Q: What does r2SCAN+rVV10 give for the reaction Hf-N + HCl → Hf-Cl + H-N of one molecule with one Hf-N bond in Hf2Si2O5N2 in non-crystalline form (at one 2.17 Å bond picked as typical, with the attacked Hf bonded to 3 N and 5 O, and the leaving N to 1 Si and 3 Hf at angles of 90°, 109° and 125° to the bond, in the product) (remark: a learned potential made the glass; other bonds change too; the molecule falls apart with no barrier; the attacked bond doesn't fully break)?
A: The Bader charge on Hf at the site of attack is 2.50 e, the QTAIM charge of the leaving N atom is -1.82 e, the net atomic charge of the molecule's Cl from Bader analysis is -0.64 e and the QTAIM charge of the transferred H atom is 0.39 e.

Q: What does r2SCAN ΔSCF give for a Li-on-Ga substitution paired with a Sc-on-Ga substitution (Li_Ga–Sc_Ga) in gallium nitride (charge -2, atom: Li with 4 N at 2.01 to 2.05 Å, part of the defect) (remark: such values missed their lab check, which had only other elements)?
A: The ΔEB(Li 1s) relative to Li_Ga (q = -2) is 0.07 eV, the initial-state contribution to the Li 1s core-level shift relative to substitutional Li on the Ga site in charge state -2 is 0.09 eV and the final-state component of the Li 1s CLS (vs. Li_Ga with q = -2) is -0.02 eV.